Computed values

Task: estimate the PET-OMat-S (machine-learned potential) result for Sr2MgP2 in No. 36.
Answer: Voigt–Reuss–Hill shear modulus 27.99 GPa, Young's modulus (Voigt–Reuss–Hill average) 69.03 GPa, highest Gamma-point phonon wavenumber of the calculated cell 309.1 1/cm, Poisson's ratio ν_H in the Hill approximation 0.233, longitudinal sound velocity v_l (polycrystalline) 5.016 km s⁻¹ and isotropic aggregate V_S 2.958 km s⁻¹

Task: estimate the PBEsol result for Fe2Co3Ga in No. 12.
Answer: total magnetic moment per atom 1.58 μB per atom

Task: estimate the r2SCAN result for the (100) surface of VRhAs in Pnma (6.0 Å film) (remark: doubtful: this method may have relaxed the cell to another structure than the given one).
Answer: surface energy γ 1.37 J m-2

Q: What does r2SCAN give for AgCu2 (0001) in No. 151 (13.0 Å film)?
A: The computed energy band gap is 0.00 eV.